Computed values

With PBEsol, we obtain for CoNi2Ga [P4/mmm] (-2% uniaxial strain along [001]) a net magnetization of 0.5 μB/atom.
With PBEsol, we obtain for monoclinic In2Al2N3Sb [Pm, monoclinic] (biaxial ε∥ = +1.5%, (100) plane) (remark: without LO-TO splitting) a highest Γ-point phonon frequency of 691 1/cm.
Calculations on hexagonal NaZnP [P63/mmc, hexagonal] with PBEsol yield a lowest optical phonon frequency at Γ (imaginary shown as negative) of 63.15 1/cm.
Calculations on tetragonal MoRu2Ni2 [I4mm, tetragonal] with PET-OMat-S (machine-learned potential) yield a ΔHf of 0.1 eV per atom.
With MACE-MPA-0 (machine-learned potential), we obtain for hexagonal LaPt3Cu2 [P6/mmm, hexagonal] a lowest optical phonon frequency at Γ (imaginary shown as negative) of 32.28 1/cm.
With r2SCAN, we obtain for monoclinic MnCrAlB2 [C2/m, monoclinic] a ΔHf of -0.4 eV per atom.
With r2SCAN+D3(BJ), we obtain for rhombohedral Se4O9 [R-3, rhombohedral] a ΔHf of -0.5 eV per atom.
With rSCAN, we obtain for tetragonal Ta4AlGe [I422, tetragonal] a ΔHf of -0.3 eV per atom.
With optB86b-vdW, we obtain for trigonal YSc3In2N6 [P3m1, trigonal] (biaxial ε∥ = +3%, (10-10) plane) a calculated Eg^dir of 0.861 eV.
With PBEsol, we obtain for hexagonal Y2ZnC [P63/mmc, hexagonal] a lowest optical phonon frequency at Γ (imaginary shown as negative) of 35.93 1/cm.
With SG4, we obtain for monoclinic Ag3Zn2 [C2/m, monoclinic] a volume of 15 Å3/atom.
Calculations on orthorhombic KCa2TaO5 [Immm, orthorhombic] with HSE06 (remark: doubtful) yield a direction-averaged hole mass mh (harmonic mean) of 1.960 m_e.
Calculations on orthorhombic Ge3Se4 [Pbam, orthorhombic] with PBEsol yield a volume of 24 Å3/atom.
With PBEsol, we obtain for trigonal PbCdSnS3 [P3m1, trigonal] (biaxial ε∥ = -0.75%, (0001) plane) (remark: without LO-TO splitting) a highest Γ-point phonon frequency of 246 1/cm.
Calculations on TaNb2AsBi2 [Imm2] with PBEsol (remark: without LO-TO splitting) yield a highest Γ-point phonon frequency of 241 1/cm.
Calculations on trigonal Sn2Se3 [P-3m1, trigonal] with r2SCAN+rVV10 yield a compression modulus of 38 GPa.